DFT results

We ran r2SCAN+rVV10 on the reaction Si-O + CH3OH → Si-OCH3 + H-O of one molecule with one Si-O bond in porous organosilicate glass (SiCOH) with a CH3:Si ratio of 2:3 (Si₂₇C₁₈O₄₅H₅₄ model) (transition state of attack on Si bonded to 3 O and 1 C at one representative 1.62 Å bond, displacing O bonded to 2 Si at 150° to that bond) (remark: the glass is a bond-switching model) and found that its magnitude of the imaginary frequency with all other glass atoms fixed is 551 cm-1, its separation between the Si under attack and the departing O is 1.97 angstrom, its Si···O separation of the attacked centre and the guest molecule's O is 1.82 angstrom, its d(O_molecule–H_transferred) is 1.12 angstrom and its O(leaving)–H(transferred) distance is 1.29 angstrom.

When the reaction Ge-Ge + H2 → Ge-H + H-Ge of one molecule with one Ge-Ge bond in a-GeSe (at one 2.65 Å bond picked for a low transition state, with the attacked Ge bonded to 2 Se and 2 Ge, and the leaving Ge to 2 Se and 2 Ge at angles of 92°, 114° and 116° to the bond, at the transition state) is calculated with r2SCAN+rVV10 (remark: a learned potential made the glass), the magnitude of the imaginary frequency with all other glass atoms fixed is 75 cm-1, the distance between the attacked and leaving Ge atoms is 4.16 angstrom, the d(Ge–H) between the attacked atom and the attacking atom from the molecule is 2.18 angstrom, the distance between the attacking H of the molecule and the transferred H is 0.80 angstrom and the Ge(leaving)–H(transferred) distance is 2.11 angstrom.

When the reaction Hf-O + HBr → Hf-Br + H-O of one molecule with one Hf-O bond in a-HfSiO₄ (representative Hf–O bond of 2.11 Å, attacked Hf 6-coordinated by O, leaving O bonded to 1 Si and 2 Hf at 92° and 135° to the bond, transition state) is calculated with r2SCAN+rVV10 (remark: a learned potential made the glass; the attacked bond doesn't fully break), the magnitude of the imaginary frequency with all other glass atoms fixed is 92 cm-1, the separation between the Hf under attack and the departing O is 2.15 angstrom, the Hf···Br separation of the attacked centre and the guest molecule's Br is 3.29 angstrom, the d(Br_molecule–H_transferred) is 1.44 angstrom and the O(leaving)–H(transferred) distance is 1.78 angstrom.

When the reaction Ge-S + HBr → Ge-Br + H-S of one molecule with one Ge-S bond in a-GeS₂ (at the saddle point for breaking a typical 2.22 Å bond between the Ge under attack (4 S neighbors) and the leaving S (2 Ge neighbors, bond angle 106°)) is calculated with r2SCAN+rVV10 (remark: a learned potential made the glass; the highest of 2 saddles), the magnitude of the imaginary frequency with all other glass atoms fixed is 323 cm-1, the separation between the Ge under attack and the departing S is 2.33 angstrom, the Ge···Br separation of the attacked centre and the guest molecule's Br is 3.52 angstrom, the d(Br_molecule–H_transferred) is 2.40 angstrom and the S(leaving)–H(transferred) distance is 1.37 angstrom.